When a surface O atom (bonded to 3 La, and to In of the adsorbate; 0.8 Å below the adsorbate-free surface's top heavy atom) beside the adsorbed product of the step O-H* + InMe3 → O-InMe2* + CH4 on hydroxyl-covered hexagonal La$_2$O$_3$(0001) bearing 10.0 OH groups per square nanometer (adsorbate coverage of 0.83 per nm²) is calculated with r²SCAN on r²SCAN+rVV10 geometries (remark: one of several forms of this termination; the surface is metastable, as it has a lower form; the product may have lower forms; a little less sure, as it converged slowly), the Bader charge on O in the core-hole state, including the charge of the hole is -0.83 e.
When an O atom (in a molecule with no bond to the surface; bonded to H and O; donating an H bond to O; one of 2 alike) of intact adsorbed H2O2 on amorphous InGaZnO$_4$ bearing 6.9 OH groups per square nanometer (adsorbate coverage of 0.86 per nm²) is calculated with r²SCAN on r²SCAN+rVV10 geometries (remark: one small patch, and a learned potential made the glass; the surface is metastable, as it has a lower form; less sure, as electrons probably drifted into a level that the hole pulls down), the Bader charge on O in the core-hole state, including the charge of the hole is -0.45 e and the Bader electron gain ΔN of the adsorbate in response to core ionization (overestimates the transferred charge) is 0.38.
When a surface O atom (bonded to Mo of the adsorbate; 4.5 Å above the adsorbate-free surface's top heavy atom) beside reacted MoF6 (split into F5MoO (with O from the slab, on Zn) and F (on Zn)) on bare wurtzite ZnO(10$\bar{1}$0) surface (adsorbate coverage of 0.75 per nm²) is calculated with r²SCAN on r²SCAN+rVV10 geometries (remark: other products may be lower), the ground-state Bader charge of O is -0.69 e.
When Si on Zr's site next to Sr on Zr's site in monoclinic ZrO2 (space group P21/c) (charge -2) is calculated with r2SCAN, the Bader charge of one O atom 2.9 Å from the defect center (higher value of the 2 types at that distance) is -1.30 e, the Bader atomic charge at a single O site (distance to defect centre: 3.1 Å) is -1.29 e, the Bader atomic charge at a single O site (distance to defect centre: 3.2 Å) is -1.29 e, the Bader atomic charge at a single O site (distance to defect centre: 3.4 Å) is -1.36 e, the Bader atomic charge at a single O site (distance to defect centre: 3.5 Å) is -1.53 e and the Bader atomic charge at a single Zr site (distance to defect centre: 3.6 Å) is 2.64 e.
We ran r2SCAN on barium at the hafnium position neighboring sulfur at the oxygen position in baddeleyite-type hafnia (q = +2, 3-fold coordinated O site, host O–Hf bond lengths 2.04–2.14 Å) and found that its Bader atomic charge at a single O site (distance to defect centre: 1.7 Å) is -1.27 e, its Bader atomic charge at a single O site (distance to defect centre: 1.8 Å) is -1.26 e, its Bader atomic charge at a single Hf site (distance to defect centre: 2.6 Å) is 2.57 e, its Bader atomic charge at a single O site (distance to defect centre: 3.1 Å) is -1.32 e, its 2-atom average of the O net atomic charge (Bader) at 3.2 Å from the defect center is -1.35 e and its Bader atomic charge at a single Hf site (distance to defect centre: 3.3 Å) is 2.58 e.
When an O atom (bonded to 3 Ti of the surface; one of 2 alike) of reacted RuO4 (split into ORu (on Ti) and 3 × O (on Ti)) on clean Ti(0001) (adsorbate coverage of 0.84 per nm²) is calculated with r²SCAN on r²SCAN+rVV10 geometries (remark: other products may be lower), the ground-state Bader charge of O is -1.25 e, the Bader charge on O in the core-hole state, including the charge of the hole is -0.81 e, the Bader electron gain ΔN of the adsorbate in response to core ionization (overestimates the transferred charge) is 0.57 and the range of initial-state O 1s core-level shifts among like atoms (max − min) is 0.05 eV.
We ran r2SCAN on an aluminum–oxygen divacancy in rhombohedral LAO (charge -3, atom: O with 1 Al at 1.81 Å and 4 La at 2.40 to 2.70 Å, 2.0 Å from the defect) (remark: the vacancy's electrons may be shared out unevenly) and found that its ground-state Bader charge of O is -1.46 e and its Δq$_{Bader}$(O) relative to the pristine bulk is 0.09 e.
We ran r²SCAN on r²SCAN+rVV10 geometries on an O atom (bonded to Mo) of intact adsorbed MoOCl4 on hydroxylated anatase TiO$_2$(001) surface (4.7 terminal OH/nm²) (adsorbate coverage of 0.78 per nm²) (remark: the real surface's full reconstruction is left out) and found that its ground-state Bader charge of O is -0.65 e.